Computed values

With r2SCAN, we obtain for trigonal Hf3PtZn2 [No. 164] a volume per atom of 17.9 Å3/atom.